DFT results

Ag at the Ni position in RhNi2Al3 (space group P4/mmm, No. 123) (sublattice concentration 1/8) was studied in r2SCAN, where its N(E) within ~0.4 eV of E_F equals 0.374 states/eV per atom.
Within r2SCAN, YWN3 (space group Pmc21) is found to have a formation energy of -1.19 eV per atom.
Mg at the Mn position in τ-MnAl (space group P4/mmm, No. 123) (sublattice concentration 1/16) was studied in r²SCAN+rVV10, where its N(E) within ~0.4 eV of E_F equals 0.521 states/eV per atom, its spin polarization near the Fermi level equals -34.60 %, its total magnetic moment per cell equals 40.88 μB and its maximum spin magnetic moment on a single atom equals 3.066 μB.
The (010) facet of Co2PtNi3 (space group Amm2, No. 38) (3.9 Å thick film) was studied in PBEsol (remark: doubtful: the cell's symmetry or starting geometry may have kept it from a lower structure), where its specific surface energy equals 2.63 J m⁻².